Simulation summary

1. aqueous OH⁻ etching of the Si–Si bond in Si(NH2)3-SiH3, a cluster model of Si-rich nitride, plus 3 explicit H2O, etchant conc. 1 M, proceeding associatively: PBE0-D3(BJ)/SMD//B3LYP-D4 (remark: this method missed its lab check) relative Gibbs energy of the post-reaction complex (25 °C, separated reactants as zero) -81.2 kJ/mol
2. the aqueous cleavage of the Si-N bond of Si(OH)3-NHSiH3 (a cluster model of silicon nitride) by HF2⁻, 1 further explicit water, etchant at 1 mol/L, associative path: ωB97M-V/SMD//B3LYP-D4 (remark: this method missed its lab check; with so few waters the separated reactants lie too high, so the etchant seems too reactive) relative Gibbs energy of the post-reaction complex (25 °C, separated reactants as zero) -23.7 kJ/mol
3. the aqueous cleavage of the Si-N bond of Si(OSiH3)2(NH2)-NHSiH3 (a cluster model of silicon oxynitride) by H3PO4 with H3O⁺, 3 further explicit waters, etchant at 1 mol/L, its parts already together, associative path: LC-ωPBE-D3(BJ)/SMD//B3LYP-D4 (remark: this method missed its lab check) relative Gibbs energy of the post-reaction complex (25 °C, separated reactants as zero) -59.9 kJ/mol
4. reaction of HF with MoO2(OH)–OMoO2OH (model compound for MoO3) that cleaves the Mo–O linkage in aqueous solution, 1 M etchant, 6 more waters treated explicitly, bond from the metal to the incoming group forms first: LC-ωPBE-D3(BJ)/SMD//B3LYP-D4 (remark: this method missed its lab check; includes the metal's uptake of water; the metal may hold too few waters; forms with a further bridge, which can be much lower, were left out) relative Gibbs energy of the post-reaction complex (25 °C, separated reactants as zero) 6.0 kJ/mol
5. aqueous cleavage of the Al-O bond of Al(OH)2(H2O)-OSi(OH)3 (a cluster model of a silicate of Al) by acetic acid, 1 M etchant, 3 more waters treated explicitly, bond from the metal to the incoming group forms first: ωB97M-V/C-PCM//B3LYP-D4 (remark: this method missed its lab check; includes the metal's uptake of water; the metal may hold too few waters; forms with a further bridge, which can be much lower, were left out) relative Gibbs energy of the post-reaction complex (25 °C, separated reactants as zero) -11.1 kJ/mol
6. HF-induced Si-Si cleavage of the SiGe model cluster Si(OH)3-Si(GeH3)3 in water, plus 3 explicit H2O, etchant conc. 1 M, proceeding associatively: ωB97M-V/SMD//B3LYP-D4 (remark: this method missed its lab check) relative Gibbs energy of the post-reaction complex (25 °C, separated reactants as zero) -101.9 kJ/mol
7. acid hydrolysis reaction of SiF3-OTi(OH)3 with H3O⁺ (aqueous Si–O cleavage, Ti silicate cluster model), plus 3 explicit H2O, etchant conc. 1 M, proceeding associatively: LC-ωPBE-D3(BJ)/SMD//B3LYP-D4 (remark: this method missed its lab check; includes the metal's uptake of water; the metal may hold too few waters; forms with a further bridge, which can be much lower, were left out) relative Gibbs energy of the post-reaction complex (25 °C, separated reactants as zero) 3.9 kJ/mol
8. HF2⁻-induced cleavage of the Si-C bond of SiF3-C2H5 in water (cluster model of an as-deposited or plasma-treated low-k film), plus 3 explicit H2O, etchant conc. 1 M, proceeding associatively: DLPNO-CCSD(T)/CBS//B3LYP-D4 plus ωB97M-V/SMD solvation (remark: this method missed its lab check) relative Gibbs energy of the post-reaction complex (25 °C, separated reactants as zero) -100.4 kJ/mol
9. aqueous cleavage of the Si-Si bond of SiF3-SiH2CH3 (a cluster model of carbon-doped silicon) by water, microsolvated by 3 additional waters, in pure water, associative channel: ωB97M-V/SMD//B3LYP-D4 (remark: this method missed its lab check; a structure keeps a stray imaginary mode) relative Gibbs energy of the post-reaction complex (25 °C, separated reactants as zero) -95.1 kJ/mol
10. the aqueous cleavage of the Zr-O bond of Zr(OH)F2-OZr(OH)3 (a cluster model of ZrO2) by F⁻, 3 further explicit waters, etchant at 1 mol/L, a path on which the metal first binds the new group: ωB97M-V/SMD//B3LYP-D4 (remark: this method missed its lab check; includes the metal's uptake of water; the metal may hold too few waters; forms with a further bridge, which can be much lower, were left out) relative Gibbs energy of the post-reaction complex (25 °C, separated reactants as zero) -90.1 kJ/mol
11. Si–N bond cleavage in the silicon nitride cluster model Si(NH2)F2-NHSiH3 by two HF molecules in aqueous solution, 3 additional explicit water molecules, 1 M preassociated etchant, associative pathway: DLPNO-CCSD(T)/CBS//B3LYP-D4 plus ωB97M-V/SMD solvation (remark: this method missed its lab check) relative Gibbs energy of the post-reaction complex (25 °C, separated reactants as zero) -120.7 kJ/mol
12. cleavage of the Si-N bond in Si(NH2)(OH)2-N(SiH3)2 (Si3N4 cluster model) by aqueous HF in the presence of HCl, 3 additional explicit water molecules, 1 M preassociated etchant, associative pathway: LC-ωPBE-D3(BJ)/SMD//B3LYP-D4 (remark: this method missed its lab check) relative Gibbs energy of the post-reaction complex (25 °C, separated reactants as zero) -82.3 kJ/mol
13. oxidation of the Zn–Te bond in the ZnTe cluster model Zn(OH)(H2O)2-TeH by Br2 in aqueous solution, with 3 extra water molecules treated explicitly, 1 mol L⁻¹ etchant, oxidation via a multistep mechanism: LC-ωPBE-D3(BJ)/SMD//B3LYP-D4 (remark: this method missed its lab check; a structure keeps a stray imaginary mode; includes the metal's uptake of water; the metal may hold too few waters) relative Gibbs energy of the post-reaction complex (25 °C, separated reactants as zero) -199.9 kJ/mol
14. NH3-mediated hydrolytic cleavage of the Si–Si bond of the silicon model cluster SiF3-SiH3 in water, plus 3 explicit H2O, etchant conc. 1 M, proceeding associatively: PBE0-D3(BJ)/SMD//B3LYP-D4 (remark: this method missed its lab check) relative Gibbs energy of the post-reaction complex (25 °C, separated reactants as zero) -128.9 kJ/mol
15. the aqueous cleavage of the Si-O bond of SiF3-OSi(OH)3 (a cluster model of SiO2) by acetic acid, 3 further explicit waters, etchant at 1 mol/L, associative path: ωB97M-V/C-PCM//B3LYP-D4 (remark: this method missed its lab check) relative Gibbs energy of the post-reaction complex (25 °C, separated reactants as zero) 39.8 kJ/mol
16. aqueous cleavage of the Si-O bond of Si(OH)3-OGe(OH)3 (a cluster model of SiGe's oxide) by HF with HCl, 3 additional explicit water molecules, 1 M preassociated etchant, associative pathway: LC-ωPBE-D3(BJ)/SMD//B3LYP-D4 (remark: this method missed its lab check) relative Gibbs energy of the post-reaction complex (25 °C, separated reactants as zero) 0.8 kJ/mol